With r2SCAN+U, we obtain for K2CuHgF6 (space group I4/m) a n(F 2p) per atom summed over filled states of 5.7 and a DOS-weighted average of E − E_VBM over occupied F 2p states of -3.03 eV. With r2SCAN, we obtain for Zr4AsN3 (space group P63/mmc) a n(N 2p) per atom summed over filled states of 4.1 and an occupied N 2p band center relative to the Fermi level of -5.22 eV. Calculations on LaAs2 (space group Cc, monoclinic) with r2SCAN yield a n(La 5d) per atom summed over filled states of 2.0, a n(La 4f) per atom summed over filled states of 0.2, a DOS-weighted average of E − E_VBM over occupied La 4f states of -1.20 eV, a n(As 4s) per atom summed over filled states of 1.6, a DOS-weighted average of E − E_VBM over occupied As 4s states of -10.16 eV and a n(As 4p) per atom summed over filled states of 3.5. With r2SCAN, we obtain for MnIrP (space group Pnma) a n(Mn 3d) per atom summed over filled states of 5.6, an occupied Mn 3d band center relative to the Fermi level of -3.16 eV, a n(Ir 5d) per atom summed over filled states of 8.0, an occupied Ir 5d band center relative to the Fermi level of -4.15 eV, a n(P 3p) per atom summed over filled states of 3.7 and an occupied P 3p band center relative to the Fermi level of -6.15 eV. Calculations on Sr3CuRhO6 (space group C2/c) with r2SCAN yield a n(Cu 3d) per atom summed over filled states of 9.2, a DOS-weighted average of E − E_VBM over occupied Cu 3d states of -2.83 eV, a n(Rh 4d) per atom summed over filled states of 7.0, a DOS-weighted average of E − E_VBM over occupied Rh 4d states of -3.41 eV, a n(O 2p) per atom summed over filled states of 5.1 and a DOS-weighted average of E − E_VBM over occupied O 2p states of -3.09 eV. Calculations on ZnNiPdF6 (space group P-31c, trigonal) with r2SCAN+U yield a n(Zn 3d) per atom summed over filled states of 10, a DOS-weighted average of E − E_VBM over occupied Zn 3d states of -4.01 eV, a n(Ni 3d) per atom summed over filled states of 8.1, a DOS-weighted average of E − E_VBM over occupied Ni 3d states of -2.39 eV, a n(Pd 4d) per atom summed over filled states of 8.3 and a DOS-weighted average of E − E_VBM over occupied Pd 4d states of -1.48 eV. Calculations on NbVIrPt (space group Pmmm, orthorhombic) with r2SCAN yield a n(Pt 5d) per atom summed over filled states of 8.8 and an occupied Pt 5d band center relative to the Fermi level of -4.36 eV. With r2SCAN, we obtain for MgNiSi (space group P4/nmm, tetragonal) a n(Ni 3d) per atom summed over filled states of 8.9, an occupied Ni 3d band center relative to the Fermi level of -2.51 eV, a n(Si 3p) per atom summed over filled states of 3.7 and an occupied Si 3p band center relative to the Fermi level of -3.51 eV.